DFT results

α-Al₂O₃, magnesium–magnesium complex (MgAl–MgAl), charge +1, spin 3/2, about C1 symmetry, nucleus: O with 2 Al at 1.83 to 1.97 Å and 2 Mg at 1.99 to 2.28 Å, with the most spin, mean of 2 alike by r2SCAN on HSE06 geometries (remark: the ground state is unsure; in a test radical the isotropic part was over 25% off the all-electron value) → a_iso(¹⁷O) -24.6 MHz, ¹⁷O anisotropic hfi parameter (A∥ − a)/2 -31.1 MHz
HfO₄Zr (Pc), carbon–titanium complex (CO–TiHf), polar orthorhombic phase, Hf and Zr in alternate (001) planes, charge -1, spin 1/2, on the O site with 2 Hf and 1 Zr at a mean 2.11 Å, about C1 symmetry, nucleus: O with 1 Hf at 2.02 Å, 1 Ti at 2.09 Å and 1 Zr at 2.14 Å, 2.67 Å from the atom with the most spin by DD-PBE0 on HSE06 geometries (remark: this charge is never the stable one) → a_iso(¹⁷O) -10.4 MHz, ¹⁷O anisotropic hfi parameter (A∥ − a)/2 -6.45 MHz, CQ(¹⁷O) 1.70 MHz, local spin population from Voronoi analysis 0.039 electrons
monoclinic HfO2 (P21/c), Ir on Hf's site, charge -2, spin 1/2, about C1 symmetry, nucleus: O with 1 Ir at 1.93 Å and 2 Hf at 2.01 to 2.12 Å, 1.93 Å from the atom with the most spin by HSE (remark: this charge is never the stable one) → a_iso(¹⁷O) -3.54 MHz, ¹⁷O anisotropic hfi parameter (A∥ − a)/2 -15.1 MHz, CQ(¹⁷O) -3.49 MHz, asymmetry parameter η 0.49, local spin population from Voronoi analysis 0.091 electrons, l = 0 projected spin population in the atom's PAW sphere 0.001 electrons
beta-Ga₂O₃ (C2/m), magnesium–tin complex (MgGa–SnGa), charge +1, spin 1/2, on the Ga site with 6 O at a mean 2.00 Å and the Ga site with 6 O at a mean 2.00 Å, about C1 symmetry, nucleus: O with 3 Ga at 1.85 to 1.93 Å, 2.76 Å from the atom with the most spin by PBEsol on HSE06 geometries → a_iso(¹⁷O) -3.68 MHz, ¹⁷O anisotropic hfi parameter (A∥ − a)/2 -9.68 MHz, CQ(¹⁷O) 5.87 MHz, local spin population from Voronoi analysis 0.060 electrons
alpha-quartz GeO2 (P3121), N on O's site next to Y on Ge's site, charge 0, spin 1, about C1 symmetry, nucleus: O with 2 Ge at 1.73 to 1.74 Å, 2.78 Å from the atom with the most spin by PBEsol on HSE06 geometries → a_iso(¹⁷O) -3.95 MHz, ¹⁷O anisotropic hfi parameter (A∥ − a)/2 -1.57 MHz, CQ(¹⁷O) -7.41 MHz, local spin population from Voronoi analysis 0.021 electrons
zircon (O₄SiZr), vacancy–hydrogen complex (V_{O}–Hᵢ), charge 0, spin 1/2, about Cs symmetry, nucleus: O with 1 Si at 1.63 Å and 2 Zr at 2.09 to 2.27 Å, 5.83 Å from the atom with the most spin by DD-PBE0 on HSE06 geometries (remark: this charge is never the stable one) → a_iso(¹⁷O) -9.69 MHz, ¹⁷O anisotropic hfi parameter (A∥ − a)/2 -0.62 MHz, CQ(¹⁷O) -2.98 MHz, local spin population from Voronoi analysis 0.007 electrons
monoclinic O₂Zr, molybdenum incorporated on the zirconium sublattice (MoZr), charge +1, spin 1/2, about C1 symmetry, nucleus: O with 1 Mo at 1.88 Å and 2 Zr at 2.20 to 2.22 Å, 1.88 Å from the atom with the most spin by PBEsol on HSE06 geometries → a_iso(¹⁷O) 3.27 MHz, ¹⁷O anisotropic hfi parameter (A∥ − a)/2 -7.36 MHz, CQ(¹⁷O) 2.92 MHz, local spin population from Voronoi analysis 0.037 electrons